Task: estimate the HSE06 on r2SCAN+rVV10 geometries result for a slab model of the orthorhombic Pca21 HfO2 (001) surface (free-standing, 6 cation layers) (ε_biaxial = +3%, bare slab, polar axis ∥ [001], +/− faces defined by as-cut P) (remark: not checked against measurements).
Answer: bulk energy change from the unstrained monoclinic (P21/c) phase to the parent crystal at the slab's strain 149.7 meV per cation

Task: estimate the r2SCAN+rVV10 result for the reaction O-H* + HfCl4 → O-HfCl3* + HCl at a full inhibitor layer of dichlorodimethylsilane (bound by SiMe2Cl2 + H* → SiC2H6Cl* + HCl; 2.8 per nm²) on amorphous SiO2 with 4.1 OH per nm² (1.45 nm² cell) (remark: not checked against measurements; one patch of a glass that a learned potential made; the slab has a lower form).
Answer: ETS relative to the separated reactants 0.22 eV, activation barrier from the adsorbed state 0.69 eV, ΔETS = ETS(with inhibitor) − ETS(without inhibitor), best site on each surface 0.95 eV, ΔE, separated reactants → adsorbed products -0.15 eV and reaction energy between isolated reactants and isolated products 0.33 eV

Task: estimate the DD-PBE0 on HSE06 geometries result for Mg on a lattice site (MgSi) in silicon (charge 0, spin 1, about C3v symmetry, nucleus: Si with 4 Si at 2.35 to 2.36 Å, 3.69 Å from the atom with the most spin, mean of 6 alike).
Answer: net spin within the atom's Voronoi cell 0.033 electrons

Q: What does DFT-r2SCAN give for an O atom (neighbours Zn at 1.97 Å (which has 3 O), Zn at 2.04 Å (4 O), In at 2.20 Å (6 O), In at 2.25 Å (6 O); 3.54 Å from the defect) at an O vacancy holding one H (charge 0; as H on metal; the missing O was bonded to 1 In, 1 Ga and 1 Zn; nearest metals In at 1.8 Å, Zn at 2.0 Å, Ga at 2.3 Å, In at 3.7 Å and Zn at 4.1 Å) in low-density amorphous InGaZnO4 (4.75 g/cm³) (remark: not checked against measurements; a learned potential made the glass; this form is never the stable one in HSE06)?
A: The isotropic component of the ¹⁷O hyperfine tensor is -19.1 MHz, the principal ¹⁷O hyperfine coupling constant of smallest magnitude is -14.7 MHz, the ¹⁷O hyperfine coupling Ayy (intermediate-magnitude principal value) is -14.7 MHz and the ¹⁷O hyperfine tensor eigenvalue of greatest magnitude is -27.8 MHz.

Task: estimate the harmonic transition-state theory on rev-vdW-DF2 result for the reaction Ru(cod)(CO)3* + O* → Ru(CO)3* + cyclo[CH(O)CH2CH2CHCHCH2CH2CH]* on Ru(0001) (cod: 1,5-cyclooctadiene) (remark: this method missed its lab check on barriers; the barrier may be too low, as DFT didn't follow the whole path; a much lower path may exist; only an estimate, as no saddle converged).
Answer: base-10 logarithm of the per-site reverse rate constant in s⁻¹ at 300 °C and unit coverages -14.6

Task: estimate the a collision-limit estimate on CCSD(T)//PBE0-D3(BJ) result for the gas-phase reaction Mo(CO)5(OH2) → Mo(CO)5 + H2O (remark: not checked against measurements).
Answer: upper-limit estimate of log10(k∞ / s⁻¹) at T = 200 °C 7.8, upper-limit estimate of log10(k∞ / s⁻¹) at T = 300 °C 9.2 and upper-limit estimate of log10(k∞ / s⁻¹) at T = 400 °C 10.2

Q: What does transition-state theory on optB88-vdW//r2SCAN+rVV10 give for the reaction O-H* + Hf(NMe2)4 → O-Hf(NMe2)3* + HNMe2 (Hf(NMe2)4 = tetrakis(dimethylamido)hafnium) at a full inhibitor layer of butylphosphonic acid (bound by BuPO3H2 + OH* → PC4H10O3* + H2O; 3.4 per nm²) on amorphous TiO2 surface with an OH density of 4.1 nm⁻² (A = 1.46 nm², P = 10 Pa) (remark: not checked against measurements; from a constrained structure, not a true saddle; one patch of a glass that a learned potential made; the final products' energy is unknown; with estimated vibrations)?
A: The log10 of the net rate per site in s⁻¹ at 150 °C, ignoring competing reactions is -66.5, the log10 of the net rate per site in s⁻¹ at 250 °C, ignoring competing reactions is -54.9 and the log10 of the net rate per site in s⁻¹ at 350 °C, ignoring competing reactions is -47.0.

Task: estimate the DFT-PBEsol result for perovskite SrTiO3 with 2 In substituting for Ti and 1 O vacancy per 8 formula units (zero-stress geometry in P1, lowest-energy atomic arrangement found, axes chosen so that apc ≤ bpc ≤ cpc) (remark: the same calculation in PBEsol on the r2SCAN+rVV10 structure missed its lab check).
Answer: aa component of the electronic dielectric tensor 5.43, ε∞ along b 5.23 and high-frequency relative permittivity parallel to the c axis 5.27